First-principles data

Ni$_{3}$Pd$_{3}$Sn$_{2}$ (Pmm2), SL with (m, n) = (1, 1)
functional: r²SCAN
Pd–neighbour distance averaged over the 12 closest atoms: 2.743 Å